Computed values

[r²SCAN] beta-Ga2O3 [C2/m], Ca on Ga's site next to Sn on Ga's site, charge 0, on the Ga site with 6 O at 1.94 to 2.07 Å (remark: such values missed their lab check): ΔE_B(O 1s) relative to the perfect crystal (initial state, mean of 2 atoms 1.5 Å from the defect centre) = -0.07 eV, initial-state O 1s ΔBE referenced to the defect-free host (1 atom, distance to defect center 2.5 Å, algebraic minimum over 2 nonequivalent sites at that distance) = -0.72 eV, initial-state chemical shift of the oxygen 1s binding energy, referenced to the perfect lattice, for the atom with the higher value of 2 distinct kinds lying 2.5 Å from the centre of the defect = 0.42 eV, O 1s binding energy shift relative to defect-free bulk in the initial-state approximation (single atom 2.6 Å from the defect centre) = 0.32 eV, O 1s binding energy shift relative to defect-free bulk in the initial-state approximation (single atom 2.7 Å from the defect centre) = -0.47 eV, O 1s binding energy shift relative to defect-free bulk in the initial-state approximation (single atom 3.3 Å from the defect centre) = 0.38 eV
[BEEF-vdW on rev-vdW-DF2 geometries] clean alpha-Al₂O₃ (11̄02), ordered monolayer of the carboxylic acid C5H10O2 (R-COOH → RCOO* + H*, R = butyl, H* on a surface anion), 2.74 molecules per square nanometre, with 2 in the computational cell (remark: not checked against measurements): grafting energy per molecule from the vapour onto the ungrafted surface (favourable when negative) = -2.75 eV
[r2SCAN molecular dynamics] rearranged form of bare β-Si3N4(0001), one impact of a neutral 15 eV Ar atom, incident along the normal, aimed at a point 0.1 Å from the highest Si atom, on a line that passes 0.10 Å from Si 0.6 Å below the top and 1.66 Å from N at the top, slab at 0 K (remark: one trajectory, not a mean): maximum depth d_max of Ar below the topmost host atom (negative above it) = -0.76 angstrom, nearest approach of the impinging particle to any nitrogen atom = 2.14 angstrom, nearest approach of the impinging particle to any silicon atom = 1.62 angstrom, largest kinetic energy acquired by a recoiling Si atom of the target = 3.83 eV, largest kinetic energy acquired by a recoiling N atom of the target = 1.83 eV
[r2SCAN+rVV10] otherwise H-terminated Si(110), reaction I* + H* → HI(g) (recombinative desorption) at two top atoms that face each other across a trough (Si-I and Si-H), cell cross-section 1.25 nm² parallel to the surface: change in the reaction energy on including ZPE, with the products fully separated = -0.10 eV
[HSE06] O vacancy near the Si(001)/nitrided SiO₂ interface, at a depth of 1.1 Å in amorphous SiO₂ from interface 1, 2-fold coordinated by Si (remark: one site in one model): net magnetic moment (spin only) in charge state 0 = 0.00 μB, shortest Si–Si internuclear distance across the vacancy with defect charge q = 0 = 2.48 angstrom
[HSE06-D3(BJ)//r2SCAN+rVV10] clean Si₀.₅Ge₀.₅(001)-(2×1) with a_in-plane = a_Si (ε = −2.0%), reaction N (adatom) + Si (top layer) → N (top layer) + Si (adatom) (an adatom's exchange into the top layer), cell cross-section 2.36 nm² parallel to the surface (remark: not checked against measurements; a bare dimer is flat rather than buckled in some state; one random arrangement of the alloy): E_rxn = 0.72 eV
[HSE06 on r2SCAN geometries] InGaZnO₄ in the amorphous phase, O vacancy holding one H (charge 0; as H on metal; the missing O was bonded to 2 Ga and 2 Zn; nearest metals Zn at 1.7 Å, Zn at 2.0 Å, Ga at 2.2 Å, Ga at 2.4 Å and Zn at 3.4 Å) (remark: not checked against measurements; a learned potential made the glass; this form is never the stable one in HSE06): standard deviation of the full EPR spectrum due to In, Ga and H hyperfine splittings = 150.3 mT, rms width of the whole ESR spectrum from In, Ga and H hyperfine coupling with the dominant nucleus omitted = 26.8 mT, fractional spin participation ratio in a supercell of approximately 170 atoms = 0.047
[r2SCAN+rVV10] pristine InP(110) surface, etch step *In + *PH2 + HBr(g) → *In-Br + PH3(g) (HBr turning PH2 into PH3; once the site has reacted with 2 HBr), simulation cell with a 1.47 nm² cross-section parallel to the surface (remark: not checked against measurements; a better way to the gas may need less; a lower path may exist; the reference surface relaxed to a lower form): overall activation energy with desorption included, taken as the largest climb from any state to a later one = 1.21 eV
[LAK on r2SCAN geometries] a-InGaZnO (In:Ga:Zn = 1:3:6), O atom (bonded to 2 Ga and 1 Zn; 2.94 Å from the defect) at an O vacancy (charge 0; the missing O was bonded to 2 Ga and 2 Zn; nearest metals Ga at 1.5 Å, Zn at 1.6 Å, Zn at 2.3 Å, Ga at 2.7 Å and Ga at 3.5 Å) (remark: such values missed their lab check; a learned potential made the glass): ¹⁷O quadrupole coupling C_Q (eQV_zz/h) = 5.42 MHz
[r2SCAN+rVV10] substrate-free Hf₀.₅Zr₀.₅O₂ film 6 cation layers thick, cut parallel to the (100) plane of the antipolar Pbca crystal, (hkl) relative to a 10.0 Å × 5.2 Å × 5.1 Å cell, planes alternately Hf and Zr, 3 O → 2 N, 1 times per face per 27 Å² cell (remark: not checked against measurements; the k-mesh can miss a band edge): bulk-referenced EA on the higher-vacuum-level side of the slab = 3.02 eV, EA (bulk band edge, lower-vacuum-level surface) = 1.68 eV
[r2SCAN+rVV10] single Pb atom adsorbed on Ta(110) (remark: this method missed its lab check on barriers): hopping barrier along the easiest diffusion direction = 0.126 eV
[r²SCAN] amorphous In-Ga-Zn oxide (In:Ga:Zn = 3:1:1), O atom (bonded to 1 In and 2 Zn; 3.18 Å from the defect) at an O vacancy holding two H (charge 0; as two H on metals; the missing O was bonded to 2 In and 1 Ga; nearest metals In at 1.8 Å, Ga at 2.0 Å, In at 2.9 Å, Zn at 3.1 Å and In at 3.3 Å) (remark: not checked against measurements; a learned potential made the glass; includes a lasting rearrangement of the glass; with the core hole its sign may differ): initial-state O 1s core-level shift (CLS) from the mean O binding energy in the defect-free film = -0.49 eV, initial-state contribution to the O 1s binding energy shift, referenced to the same atom with no defect present = 0.12 eV
[rev-vdW-DF2] atomic H on mixed-terminated (Al/Ir) IrAl(110) precovered with 5.9 Al(CH₃) species per nm², 1.02 nm² of surface per periodic cell: d(H_ads–Ir_surf), shortest = 1.64 angstrom
[ωB97M-V/C-PCM//B3LYP-D4] aqueous cleavage of the Si-H bond of SiH-H on an edge of a ten-atom cage cut from silicon and capped with H, as on a (100) face (a cluster model of silicon) by water (helped by H3PO4), with 3 extra water molecules treated explicitly, 1 mol L⁻¹ etchant, direct pathway involving no adduct (remark: this method missed its lab check): free energy of activation ΔG_act (25 °C, max. rise from reactants or any prior minimum) = 154.6 kJ/mol, log10(k_Eyring/s⁻¹) per bond at 25 °C with 1 mol/L etchant = -14.3
[r²SCAN] a-InGaZnO (In:Ga:Zn = 1:3:2), O atom (bonded to 1 In, 1 Ga and 1 Zn at 1.87 to 2.03 Å), sample 6, generated by quenching, no defect introduced (remark: such values missed their lab check; a learned potential made the glass): ¹⁷O quadrupole coupling C_Q (eQV_zz/h) = 5.64 MHz, asymmetry parameter of the nuclear quadrupole interaction = 0.58
[RPBE on r2SCAN geometries] Ti₂AlC [P6₃/mmc], Li diffusion via vacancies, occupying the Al lattice site, associated with a missing Al atom (remark: the same calculation in r2SCAN missed its lab check; a structure wasn't relaxed in its final electronic state): activation energy of diffusion at a fixed vacancy concentration = 0.76 eV
[rev-vdW-DF2//r2SCAN+rVV10] CrF₃(011̄2) (5-fold-coordinated site), reaction Cr(acac)2* + F* + Sn(acac)2(g) → Cr(acac)3* + SnF(acac)(g) at a top Cr atom (originally bonded to 5 F), simulation cell with a 1.27 nm² cross-section parallel to the surface (remark: not checked against measurements; a state may be metastable; crowded by its periodic images; its electronic state is in doubt): reaction energy of ligand uptake = 1.38 eV
[HSE06 on r2SCAN geometries] a-InGaO (In:Ga = 3:1), Ga atom (bonded to 4 O; 2.01 Å from the defect) at an O vacancy (charge +2; the missing O was bonded to 2 In and 2 Ga; nearest metals Ga at 2.0 Å, Ga at 2.1 Å, In at 2.6 Å, In at 2.7 Å and In at 3.6 Å) (remark: such values missed their lab check; a learned potential made the glass; the sign means little, as η is near 1): C_Q (e²qQ/h) of ⁷¹Ga = -17.1 MHz
[RPBE//rev-vdW-DF2] reaction TiCpCl3(g) + 7/2 SiH4(g) → TiSi2(s) + CpH(g) + 3/2 SiCl2(g) + 13/2 H2(g) (remark: this method missed its lab check, putting depositions too far uphill): ΔE_rxn (electronic) = 2.71 eV, Gibbs reaction energy at 200 °C, all gases at 1 bar each = -0.08 eV, Gibbs reaction energy at 300 °C, all gases at 1 bar each = -0.61 eV, Gibbs reaction energy at 400 °C, all gases at 1 bar each = -1.15 eV
[DD-r2SCAN] cubic BAs [F-43m], vacancy of As, net spin 0 μB at charge +1 and 1 μB at charge 0 (remark: the same atoms are lower as another defect): ΔQ (+1/0) = 0.78 amu^½ Å, maximum ionic displacement between the +1 and 0 charge states = 0.04 angstrom
[r²SCAN] CoSi₂ [Fm3̄m], CaF2-type lattice under a superposed triaxial tension of 2 GPa, sheared in the (001) plane in the [110] direction, other stresses relaxed, referenced to the hydrostatic state (remark: the structure may change to another form before the highest stress; past the first instability in r2SCAN): strain enthalpy at 14.9% shear strain = 74.4 meV/atom, strain enthalpy at 15.8% shear strain = 81.3 meV/atom, strain enthalpy at 17.5% shear strain = 96.9 meV/atom, strain enthalpy at 21% shear strain = 136.4 meV/atom, strain enthalpy at 24.5% shear strain = 186.5 meV/atom, strain enthalpy at 28% shear strain = 246.3 meV/atom
[r2SCAN+rVV10] iron cluster (n = 5) on a monolayer MoTe₂ support, adsorbed without reacting with the surface (remark: this method missed its lab check; the flat form isn't level): ΔE(upright or heaped − flat-lying) = -0.40 eV
[RPBE//r2SCAN+rVV10] hydroxylated monoclinic ZrO2(-111), with 2.3 terminal OH, 2.3 bridging OH and 2.3 H2O per nm², reaction O-H* + AlCl3 → O-AlCl2* + HCl (first ligand exchange), 1.33 nm² cell (remark: not checked against measurements; includes a rearrangement of the surface): adsorption energy prior to reaction (negative values indicate binding) = -1.63 eV
[PBEsol on r2SCAN geometries] AlN(0001) with 0.75 ML F (three per four top-layer Al atoms), recoil ejection of Al from the surface, outward normal recoil of Al (3 Al-N, 2 Al-F surface bonds, depth 1.69 Å below the top atom), cell area 1.00 nm², 0 K (remark: not checked against measurements): energy required to fully detach neutral Al without re-optimisation of any atomic positions = 13.87 eV
[PW6B95-D3(BJ)//ωB97X-D3(BJ)] gas-phase oxidative addition Ru(acac)2(CO) + CH3OH → RuH(CH3O)(acac)2(CO), acac: acetylacetonate (remark: the same calculation in ωB97M-V missed its lab check on transition metals' reaction enthalpies; a species has a lower, rearranged form): enthalpy of reaction at 298 K = 102.9 kJ/mol
[HSE06 on r2SCAN+rVV10 geometries] Sn-doped polar orthorhombic Hf₀.₅Zr₀.₅O₂ (Pca2₁) with Sn on 6.25% of cation sites, ε = 0% (biaxial), (111) film, Hf₁₅Zr₁₅Sn₂O₆₄ SQS supercell, uniform P reversal along the tetragonal-mediated path: computed E_g (at the transition state) = 5.7 eV
[PBEsol ΔSCF on HSE06+D3(BJ) geometries] a-HfO₂ on monolayer MoS₂, S atom (bonded to 3 Mo at 2.35 to 2.37 Å; 3.1 Å from the defect's centre; 1.5 Å into the monolayer MoS2 from the other interface) at an S vacancy (charge -2; spin moment 2 μB; 1.5 Å into the monolayer MoS2 from the interface) in a stack (remark: atoms' shifts narrowly missed their lab check; one small model of the interface; the mean of any spin-split line): S 2p CLS referenced to the mean line inside the monolayer MoS₂ without the defect = -0.91 eV
[PBE0-D3(BJ)/SMD//B3LYP-D4] the aqueous cleavage of the Ge-Ge bond of Ge(OH)3-GeH3 (a cluster model of germanium) by HF with H3O⁺, 3 further explicit waters, etchant at 1 mol/L, its parts already together, an alternative to the lowest path found, associative path (remark: this method missed its lab check; ωB97M-V's barriers for Ge and SiGe are far above those from measured etch rates): free energy of activation ΔG_act (25 °C, max. rise from reactants or any prior minimum) = 178.6 kJ/mol
[r2SCAN ΔSCF on r2SCAN+rVV10 geometries] bare (010) surface of NiSi (space group Pnma, b < a and b < c), C atom (bonded to 3 H and Si; one of 2 alike) of intact adsorbed SiMe2Cl2, coverage 0.89 × 10¹⁴ cm⁻² (remark: not checked against measurements; the thin slab distorts; the surface is metastable, as it has a lower form; at best metastable, as a reacted form is lower; the hole is probably overscreened in this small cell): core-level C 1s binding-energy shift (relative to C bonded to 3 H and Si in gaseous SiMe2Cl2, after adding the adsorbate-free surface's work function) = -0.81 eV, final-state (screening) part of the C 1s shift (relative to C bonded to 3 H and Si in gaseous SiMe2Cl2, after adding the adsorbate-free surface's work function) = -1.69 eV
[r2SCAN+rVV10] W(NtBu)2(NMe2)2 adsorbed on fluorinated bixbyite In2O3(111), with 3.4 bridging F per nm², molecularly adsorbed at 0.56 per nm² (remark: a bond of the surface opens): energy cost of deforming the surface to its adsorbed geometry = 1.65 eV, adsorbate distortion energy = 2.24 eV, adsorbate-surface interaction energy relative to the deformed fragments = -6.32 eV, E_c^nl contribution to E_ads = -1.29 eV
[LC-ωPBE-D3(BJ)/SMD//B3LYP-D4] the aqueous cleavage of the B-N bond of B(NH2)(OH)-NHB(NH2)2 (a cluster model of boron nitride) by water (helped by H3PO4), 3 further explicit waters, etchant at 1 mol/L, associative path (remark: this method missed its lab check): Gibbs free energy of association of the separated reactants into the reactant complex at 25 °C = 6.6 kJ/mol, G_rel of the 1st intermediate (adduct, T = 25 °C, referenced to separated reactants) = -9.2 kJ/mol, Gibbs free energy of the second intermediate (adduct) relative to the separated reactants at 25 °C = -23.0 kJ/mol, Gibbs free energy change at 25 °C from the isolated reactants to the third transition state (transfer of hydrogen) = -12.2 kJ/mol, ΔG(separated reactants → adduct IM3) at 25 °C = -42.8 kJ/mol, Gibbs free energy of the fourth transition state (B-N bond cleavage) relative to the separated reactants at 25 °C = -0.9 kJ/mol
[PBEsol on r2SCAN+rVV10 geometries] a shorted capacitor of tetragonal (P42/nmc) HfO2 (100) between N-ended TiN(111) electrodes, 8 cation planes thick, clamped to the polar phase's lattice, pseudocubic indices, fourfold axis in the plane along the polar phase's long axis, rock-salt TiN strained to fit the film, abrupt single-domain model (remark: not checked against measurements; an electrode reconstructed): electric field across the film thickness (magnitude) = 0.4 MV/cm